Simulation summary

When PtK2Cl4 (P4/mmm) is measured, the density is 3.38 g/cm³ (tetragonal, 298 K) and the formation enthalpy is -1064 kJ/mol.
Q: What does r²SCAN+rVV10 give for PtK2Cl4 [P4/mmm]?
A: The energy above the convex hull is 16 meV atom⁻¹, the atomisation energy per atom is 3.50 eV atom⁻¹, the density is 3.52 g/cm^3 and the formation energy with SOC is -1.608 eV atom⁻¹.

Task: estimate the r²SCAN result for Ga2PtNb [P4/mmm].
Answer: occupation n_4d per Nb atom 4.5, band center ε_4d − E_F of occupied Nb states -2.61 eV, occupation n_5d per Pt atom 8.9, band center ε_5d − E_F of occupied Pt states -3.67 eV, occupation n_4s per Ga atom 1.0 and band center ε_4s − E_F of occupied Ga states -7.28 eV

Task: estimate the r²SCAN result for Ca2RhPd3As4 [P-4m2].
Answer: formation energy per atom -0.77 eV atom⁻¹

Task: estimate the r²SCAN result for Zn9Co2La [I4_1/amd].
Answer: average Bader volume of La 22.1 Å³, average Bader volume of Co 14.0 Å³ and average Bader volume of Zn 14.7 Å³

Task: estimate the r²SCAN result for InTi2B2 [Cmmm].
Answer: occupation n_3d per Ti atom 2.9, band center ε_3d − E_F of occupied Ti states -2.45 eV, occupation n_5s per In atom 1.0, band center ε_5s − E_F of occupied In states -6.98 eV, occupation n_5p per In atom 2.3 and band center ε_5p − E_F of occupied In states -3.75 eV

Q: What does r²SCAN shifted to the HSE06 gap give for Pu2Cs2O7 [C2/m]?
A: The long-wavelength limit of the optical refractive index n_∞ is 2.05, the high-frequency relative permittivity is 4.20, the real refractive index (589 nm) is 2.28, the long-wavelength Δn is 0.112, the Δn(589 nm) is 0.377 and the threshold energy for direct absorption of 1 per micrometer is 2.34 eV.

Q: What does r²SCAN give for Zn5Au3Sr2 [P-4m2]?
A: The nearest-neighbour spacing d(Zn–Zn) is 2.57 Å, the shortest Au–Zn bond length is 2.58 Å, the nearest-neighbour spacing d(Au–Au) is 2.77 Å and the shortest Sr–Au bond length is 3.22 Å.

Task: estimate the r²SCAN result for Cu8Sr16O23 [P-1].
Answer: net magnetization 0.00 μ_B/atom